DFT results

compound  space group  case  functional  result
ordered W0.5Mo0.5N  P6_3/mmc, No. 194  +1.5% (0001) biaxial strain, out-of-plane dimension fixed  PBE  mean nearest-neighbor separation 2.197 Å; smallest first-neighbour distance of nitrogen 2.186 Å; distance from nitrogen to the furthest atom in its first coordination sphere 2.230 Å
SbTe3  R3m, No. 160  with the lattice vectors of BiTe3  PBEsol  mean nearest-neighbor separation 3.134 Å; ⟨d⟩ from the Sb site to its 6 NNs 3.105 Å
Fe2Co3Ni3  P-4m2  +3% shear strain between [110] and [001]  PBEsol  mean nearest-neighbor separation 2.421 Å; smallest first-neighbour distance of cobalt 2.417 Å; distance from cobalt to the furthest atom in its first coordination sphere 2.490 Å
Cd2SbBr  P3m1, No. 156  with the lattice vectors of Cd2AsBr  PBEsol  mean nearest-neighbor separation 2.673 Å; ⟨d⟩ from the Sb site to its 4 NNs 2.626 Å
ordered In0.5Ga0.5As0.5Sb0.5  Pm, No. 6  +3% shear, axes [100] and [010]  PBE  mean nearest-neighbor separation 2.613 Å; smallest first-neighbour distance of indium 2.655 Å; distance from indium to the furthest atom in its first coordination sphere 2.827 Å
AlTiAs  Fdd2, No. 43  +3.6% (001) biaxial strain, out-of-plane dimension fixed  r2SCAN  mean nearest-neighbor separation 2.717 Å; smallest first-neighbour distance of titanium 2.713 Å; distance from titanium to the furthest atom in its first coordination sphere 2.985 Å
Ag3Au  Cmmm, No. 65  +1.2% shear, axes [010] and [100]  LDA  mean nearest-neighbor separation 2.829 Å; smallest first-neighbour distance of gold 2.829 Å; distance from gold to the furthest atom in its first coordination sphere 2.853 Å
face-centered cubic Ti  -  +1.6% strain along [110], no Poisson relaxation  PBEsol  mean nearest-neighbor separation 2.867 Å; smallest first-neighbour distance of titanium 2.867 Å; distance from titanium to the furthest atom in its first coordination sphere 2.913 Å
TiPS4  -  free-standing 2D crystal, with the lattice vectors of CrPS4  PBEsol  mean nearest-neighbor separation 2.117 Å; z_max − z_min of the atomic positions 3.902 Å; ⟨d⟩ from the Ti site to its 6 NNs 2.458 Å
CuNi2Ti  Fm-3m, No. 225  with the lattice vectors of TiNi2Au  PBEsol  mean nearest-neighbor separation 2.571 Å; ⟨d⟩ from the Cu site to its 8 NNs 2.571 Å
Mn2Y2O7  Fd-3m, No. 227  -2.25% strain along [001], no Poisson relaxation  PBEsol  mean nearest-neighbor separation 1.953 Å; smallest first-neighbour distance of oxygen 1.888 Å; distance from oxygen to the furthest atom in its first coordination sphere 2.118 Å
Pb2SbVO6  Amm2, No. 38  with the lattice vectors of Pb2SbNbO6  PBEsol  mean nearest-neighbor separation 1.985 Å; ⟨d⟩ from the V site to its 4 NNs 1.759 Å
WCrO4  Immm  +4.5% shear strain between [001] and [010]  PBE  mean nearest-neighbor separation 1.958 Å; smallest first-neighbour distance of oxygen 1.929 Å; distance from oxygen to the furthest atom in its first coordination sphere 2.027 Å
WSSe  -  free-standing 2D crystal, biaxially strained in plane by -1%  PBEsol  mean nearest-neighbor separation 2.437 Å; z_max − z_min of the atomic positions 3.268 Å; smallest first-neighbour distance of tungsten 2.399 Å; distance from tungsten to the furthest atom in its first coordination sphere 2.514 Å
SnZnCr4C2  P-6m2, No. 187  with the lattice vectors of Cr4ZnGeC2  PBEsol  mean nearest-neighbor separation 2.103 Å; ⟨d⟩ from the Sn site to its 12 NNs 2.776 Å
ordered WS0.5Se1.5  -  free-standing 2D crystal  PBEsol  mean nearest-neighbor separation 2.461 Å; z_max − z_min of the atomic positions 3.400 Å; lattice parameter a 3.240 Å; b 5.607 Å; ⟨d⟩ from the W site to its 6 NNs 2.494 Å
Cs2PtAuO6  Fm-3m  on the lattice of Cs2PtAuF6  PBE  mean nearest-neighbor separation 2.275 Å; O-site bond distance averaged over the first neighbor shell 1.932 Å
Mo3Nb2HfN6  P3m1, No. 156  +3% strain along [1-100], no Poisson relaxation  r2SCAN  mean nearest-neighbor separation 2.221 Å; smallest first-neighbour distance of molybdenum 2.203 Å; distance from molybdenum to the furthest atom in its first coordination sphere 2.235 Å
TaMoS2Se2  P3m1  -4.5% biaxial strain in the (0001) plane, other dimensions held  PBE+D3(BJ)  mean nearest-neighbor separation 2.446 Å; smallest first-neighbour distance of selenium 2.512 Å; distance from selenium to the furthest atom in its first coordination sphere 2.558 Å
CsCl-type SiRu  Pm-3m, No. 221  with the lattice vectors of AlRu  PBEsol  mean nearest-neighbor separation 2.581 Å; ⟨d⟩ from the Si site to its 8 NNs 2.581 Å
Ni2CdBr6  -  free-standing 2D crystal, ΔL/L0 = +2% along the in-plane direction orthogonal to a shortest lattice vector, other dimensions clamped  PBEsol  mean nearest-neighbor separation 2.543 Å; z_max − z_min of the atomic positions 3.012 Å; smallest first-neighbour distance of bromine 2.504 Å; distance from bromine to the furthest atom in its first coordination sphere 2.795 Å
Pt3IrSi4  Pm, No. 6  +2.4% (010) biaxial strain, out-of-plane dimension fixed  r2SCAN  mean nearest-neighbor separation 2.428 Å; smallest first-neighbour distance of iridium 2.420 Å; distance from iridium to the furthest atom in its first coordination sphere 3.018 Å
GaAlO3  R-3  +2.4% biaxial strain in the (10-10) plane, other dimensions held  PBE  mean nearest-neighbor separation 1.925 Å; smallest first-neighbour distance of aluminum 1.907 Å; distance from aluminum to the furthest atom in its first coordination sphere 2.017 Å
CuLi4AsF3  P6/mmm, No. 191  +1.2% shear, axes [0001] and [11-20]  PBEsol  mean nearest-neighbor separation 1.985 Å; smallest first-neighbour distance of lithium 1.848 Å; distance from lithium to the furthest atom in its first coordination sphere 1.856 Å
Au2PdPt  P2/m, No. 10  +1.5% strain along [100], no Poisson relaxation  PBEsol  mean nearest-neighbor separation 2.816 Å; smallest first-neighbour distance of palladium 2.817 Å; distance from palladium to the furthest atom in its first coordination sphere 2.850 Å
HfVN2F2  Pm  +1.5% shear strain between [100] and [010]  PBEsol  mean nearest-neighbor separation 1.967 Å; smallest first-neighbour distance of hafnium 2.008 Å; distance from hafnium to the furthest atom in its first coordination sphere 2.241 Å
MgCdSe2  P3m1  on the lattice of MgCdS2  LDA  mean nearest-neighbor separation 2.446 Å; ⟨d⟩ from the Se site to its 4 NNs 2.465 Å
CuCaP  P6_3/mmc, No. 194  with the lattice vectors of SrCuP  PBEsol  mean nearest-neighbor separation 2.613 Å; ⟨d⟩ from the Ca site to its 12 NNs 3.151 Å
Al3P2Sb  Imm2, No. 44  with the lattice vectors of Ga3P2Sb  PBE  mean nearest-neighbor separation 2.430 Å; ⟨d⟩ from the Al site to its 4 NNs 2.489 Å
MgCaNH  I-4m2, No. 119  with the lattice vectors of CaMgNF  r2SCAN  mean nearest-neighbor separation 2.253 Å; ⟨d⟩ from the H site to its 4 NNs 2.331 Å
ordered Ge0.25Si0.75O2  Cmmm, No. 65  +1.12% shear, axes [010] and [001]  PBEsol  mean nearest-neighbor separation 1.777 Å; smallest first-neighbour distance of germanium 1.859 Å; distance from germanium to the furthest atom in its first coordination sphere 1.898 Å
hexagonal VSi2  -  -2.4% strain along [11-20], no Poisson relaxation  r2SCAN  mean nearest-neighbor separation 2.463 Å; smallest first-neighbour distance of silicon 2.455 Å; distance from silicon to the furthest atom in its first coordination sphere 2.654 Å